Computed values

DFT-r2SCAN gives Y4ON3 in Pm-3m a smallest eigenvalue of the plasma frequency tensor of 4.41 eV, an ωp,mid/ωp,max (principal values) of 1, a flat-surface solar absorptance of 50 %, a luminous transmittance in daylight (200 nm film) of 41 %, a −ε1/ε2 at 555 nm of 0.00 and a reflectance R at λ = 555 nm of 6 %.